α-cristobalite SiO2(101) with 4.9 single silanols per nm², O atom (in C3H8O3V; bonded to V; accepting an H bond from O) of the adsorbed product of the step O-VO(OiPr)2* + H2O → O-VO(OH)(OiPr)* + iPrOH (earlier: VO(OiPr)3 binds at O-H and loses OiPr as iPrOH), coverage 0.61 per nm²; r2SCAN on r2SCAN+rVV10 geometries (remark: the product may have lower forms); ground-state partial charge on O from Bader analysis: -0.84 e; Bader charge on O in the core-hole state, including the charge of the hole: -0.53 e; adsorbate Bader electron gain in the core-hole state (overstates charge transfer): 0.23